Computed values

[DFT (r2SCAN)] Sr2ScMg3Sn4 (space group P-4m2): reflectivity at 450 nm = 49 %, reflectivity at 550 nm = 47 %, reflectivity at 633 nm = 45 %, reflectivity at 650 nm = 45 %
[DFT (r2SCAN)] Sc4GeC2Bi (space group P-6m2): reflectivity at 450 nm = 47 %, reflectivity at 550 nm = 51 %, reflectivity at 633 nm = 54 %, reflectivity at 650 nm = 54 %
[DFT (r2SCAN)] Ni2ZrSb (space group P63/mmc): reflectivity at 450 nm = 48 %, reflectivity at 550 nm = 45 %, reflectivity at 633 nm = 47 %, reflectivity at 650 nm = 48 %
[DFT (r2SCAN)] CaHf2Rh3 (space group P4/mmm): reflectivity at 450 nm = 33 %, reflectivity at 550 nm = 40 %, reflectivity at 633 nm = 50 %, reflectivity at 650 nm = 52 %
[DFT (r2SCAN)] Mg4Ag2Ga (space group R-3m, #166): reflectivity at 450 nm = 81 %, reflectivity at 550 nm = 81 %, reflectivity at 633 nm = 80 %, reflectivity at 650 nm = 79 %
[DFT (r2SCAN)] Nb2O3F3 (space group R-3m, #166): reflectivity at 450 nm = 7 %, reflectivity at 550 nm = 1 %, reflectivity at 633 nm = 13 %, reflectivity at 650 nm = 27 %
[DFT (r2SCAN)] Y6GeSe2S3 (space group C2/m): reflectivity at 450 nm = 24 %, reflectivity at 550 nm = 23 %, reflectivity at 633 nm = 18 %, reflectivity at 650 nm = 19 %
[DFT (r2SCAN)] AcPt2Pb (space group Pmma, #51): reflectivity at 450 nm = 48 %, reflectivity at 550 nm = 52 %, reflectivity at 633 nm = 59 %, reflectivity at 650 nm = 59 %
[DFT (r2SCAN)] Ca4CuAgN2 (space group Amm2, #38): reflectivity at 450 nm = 46 %, reflectivity at 550 nm = 41 %, reflectivity at 633 nm = 48 %, reflectivity at 650 nm = 49 %
[r²SCAN+rVV10] Sr3Hg2Sb4 (space group C2/m, #12): reflectivity at 450 nm = 46 %, reflectivity at 550 nm = 46 %, reflectivity at 633 nm = 45 %, reflectivity at 650 nm = 44 %
[r²SCAN+rVV10] Y3ZrSb4 (space group Cmmm): reflectivity at 450 nm = 38 %, reflectivity at 550 nm = 43 %, reflectivity at 633 nm = 41 %, reflectivity at 650 nm = 41 %
[DFT (r2SCAN)] MgTi2Ni3 (space group P4/mmm): reflectivity at 450 nm = 48 %, reflectivity at 550 nm = 42 %, reflectivity at 633 nm = 41 %, reflectivity at 650 nm = 41 %
[DFT (r2SCAN)] RhGa4Al (space group I4/mcm, #140): reflectivity at 450 nm = 60 %, reflectivity at 550 nm = 59 %, reflectivity at 633 nm = 54 %, reflectivity at 650 nm = 53 %
[DFT (r2SCAN)] Sc6Rh7Al16 (space group Fm-3m, #225): reflectivity at 450 nm = 43 %, reflectivity at 550 nm = 46 %, reflectivity at 633 nm = 45 %, reflectivity at 650 nm = 47 %
[DFT (r2SCAN)] CaPtGa3 (space group Cmcm, #63): reflectivity at 450 nm = 52 %, reflectivity at 550 nm = 59 %, reflectivity at 633 nm = 57 %, reflectivity at 650 nm = 57 %
[DFT (r2SCAN)] LaPdAu2 (space group Cmcm): reflectivity at 450 nm = 47 %, reflectivity at 550 nm = 46 %, reflectivity at 633 nm = 51 %, reflectivity at 650 nm = 51 %
[DFT (r2SCAN)] Hf3RuAl3Si2 (space group P-62m, #189): reflectivity at 450 nm = 52 %, reflectivity at 550 nm = 51 %, reflectivity at 633 nm = 54 %, reflectivity at 650 nm = 54 %
[r²SCAN+rVV10] TlTe (space group I4/mcm, #140): reflectivity at 450 nm = 51 %, reflectivity at 550 nm = 48 %, reflectivity at 633 nm = 48 %, reflectivity at 650 nm = 48 %
[DFT (r2SCAN)] YNiSb2 (space group P4/nmm): reflectivity at 450 nm = 53 %, reflectivity at 550 nm = 43 %, reflectivity at 633 nm = 48 %, reflectivity at 650 nm = 50 %
[DFT (r2SCAN)] La5Ir2Pt2 (space group Cmce): reflectivity at 450 nm = 48 %, reflectivity at 550 nm = 50 %, reflectivity at 633 nm = 56 %, reflectivity at 650 nm = 56 %
[DFT (r2SCAN)] LaAu4Al8Si (space group I4/mmm, #139): reflectivity at 450 nm = 47 %, reflectivity at 550 nm = 46 %, reflectivity at 633 nm = 44 %, reflectivity at 650 nm = 44 %
[DFT (r2SCAN)] SrAu2Zn2 (space group I4/mmm, #139): reflectivity at 450 nm = 73 %, reflectivity at 550 nm = 69 %, reflectivity at 633 nm = 73 %, reflectivity at 650 nm = 73 %
[DFT (r2SCAN)] SrMo2Ge2C (space group P4/mmm, #123): reflectivity at 450 nm = 44 %, reflectivity at 550 nm = 50 %, reflectivity at 633 nm = 52 %, reflectivity at 650 nm = 53 %
[DFT (r2SCAN)] Ca3Ag2Al4 (space group C2/m, #12): reflectivity at 450 nm = 55 %, reflectivity at 550 nm = 67 %, reflectivity at 633 nm = 69 %, reflectivity at 650 nm = 69 %